Computed values

Compound; Space group; Case; Functional; Remark; CBM effective mass [m_e]
CdInAlO4; Imma; -; revPBE+D3(BJ); -; 0.22
ScAlN2; Cm; -; LDA; doubtful: it relaxed to a cell whose proportions differ from the given one's by over 8%; 0.59
Pb4SnS2Te3; R-3m; -; PBEsol; doubtful: the gap is so narrow that the bands may be inverted; 0.11
K2MgCrF6; I4/mmm; -; vdW-DF-cx+U; -; 3.28
Li3GaAlInO6; Cm; -; PBE; -; 0.41
MoSeTe; Cm; two-dimensional structure, number of layers: 1; r2SCAN+rVV10; -; 0.57
BaSr3Sn4O12; P-42m; -; PBEsol; -; 0.28
In4TeSSe2; Cm; sheet, 2 layers; PBE+D3(BJ); -; 0.17